Simulation summary

According to PBEsol, Mo3CAs (space group No. 63) (ε_biax = +0.5% in the (001) plane) has a volume of 13.4 Å³ per atom.
According to r2SCAN, Al5Cu3IrRu (space group No. 8) has a volume of 14.1 Å³ per atom.
At the MACE-MPA-0 (machine-learned potential) level, Bi2MgO6 (space group No. 136) (ε_biax = +1% in the (001) plane) shows a volume of 13.5 Å³ per atom.
At the PBEsol level, Cd2Ag3AsO6 (space group No. 12) shows a volume of 13.9 Å³ per atom.
At the PBEsol level, InAu2Ti3 (space group No. 123) (at 8 GPa) shows a volume of 16.2 Å³ per atom.
According to PET-OMat-S (machine-learned potential), Sn8NiCu (space group No. 21) has a volume of 24.1 Å³ per atom.
At the CHGNet 0.3.0 (machine-learned potential) level, ZrRu5Si4 (space group P4/mmm) shows a volume of 13.7 Å³ per atom.
According to r2SCAN, SnAlAg6Mg8 (space group No. 139) has a volume of 18.8 Å³ per atom.